DFT results

gas-phase silylation TS for PtCl2(CO)2 + SiH4 → Pt(SiH3)Cl(CO)2 + HCl, singlet path, step 1 of 2 / ωB97X-D3(BJ) / platinum–chlorine distance for the bond that the reaction cleaves 2.44 Å / Mayer bond index of the Pt-Cl bond that the reaction cleaves 0.63 / hydrogen–silicon distance for the bond that the reaction cleaves 1.65 Å / Mayer bond index of the H-Si bond that the reaction cleaves 0.63 / Pt–Si distance (bond formed in the reaction) 2.62 Å / Pt-Si Mayer bond order (bond formed by the reaction) 0.35